Computed values

The (012) surface of TlBiO3 (Pcca) was studied in r²SCAN+rVV10, where its surface energy equals 0.65 J/m².

Within GW (G0W0 from r²SCAN), monoclinic As2Se3 (P2_1/c) (start: r²SCAN) is found to have a theoretical band gap of 2.49 eV. In the lab, it shows a band gap of 2.1 eV (crystalline).

Cs4AsO3 (P-3m1) was studied in r²SCAN+rVV10 (remark: the magnetic order is undecided), where its largest atomic moment equals 0.01 μB, its magnetisation equals 0.02 T and its size of the spin polarisation at Fermi level equals 63 %.

Within r2SCAN meta-GGA, Sc3GeN3 (P2_1/m) is found to have a volume of 13.2 Å³ per atom.

TiCoGa4Al (P4/mmm) was studied in r2SCAN meta-GGA, where its energy of formation equals -0.34 eV per atom.

ZrSb2 (112) (I4/mcm) was studied in r2SCAN meta-GGA, where its surface energy equals 0.94 J/m².

Within r2SCAN meta-GGA, ordered Hf0.25Zr0.75C (Cmmm) (remark: 100% if the elements aren't told apart) is found to have a share of the equilibrium shape on its main form of face of 67 %.

Within r2SCAN meta-GGA, Mg2TiO4 (P2/c) is found to have a density of 3.55 g/cm³, an energy above competing phases of 15 meV/atom and a cohesive energy of 5.93 eV/atom. Measurements on Mg2TiO4 (Fd-3m) find a density of 3.53 g/cm³ (298 K).